{"formula": "Y2Sc3N5(010) slab", "sg": "Immm", "case": "thickness t = 7.0 Å", "xc": "PET-MAD-S 1.6 (machine-learned potential)", "surface energy γ [J/m²]": 1.3}